First-principles data

We ran HSE06@PBE on the (010) monoclinic LiYO2 surface (6.1 Å thick) and found that its calculated minimum direct band gap is 4.307 eV.
We ran PBEsol on Mg2SeS in P4/mmm, tetragonal and found that its cell volume per atom is 19.5 Å3/atom.
We ran PBEsol on La3In8Pb in Pmmm, orthorhombic (remark: doubtful) and found that its D(E) averaged from about 0.4 eV below to about 0.4 eV above EF is 0.421 states/eV per atom.
When a 2D form of tungsten disulfide (WS2) is calculated with HSE03, the VBM depth below vacuum is 6.05 eV.
When the point defect Sr_Cs in vacancy-ordered double perovskite cesium tin(IV) chloride (on 1 of 8 sublattice sites) is calculated with PBE, the substitutional energy is -0.66 eV.
We ran HSE06 on a 2D form of Sc3BiSb4Se4Te8 (remark: doubtful) and found that its VBM depth below vacuum is 5.67 eV.
When Sb substituting for Ni in NiO in R-3m (1 in 14) is calculated with LDA+U (remark: doubtful: the moment doesn't fit the electron count, so bands are partly filled on this k-mesh), the net spin magnetization integrated over the cell is 1.214 μ_B and the maximum atom-resolved spin moment is 1.685 μ_B.
We ran PBE on the (11-20) InGaAs2 surface in P3m1, trigonal (4.2 Å thick) and found that its mean nearest-neighbour distance is 2.484 Å, its vertical distance between the film's topmost and bottommost nuclei is 2.802 Å and its minimum interatomic distance is 2.435 Å.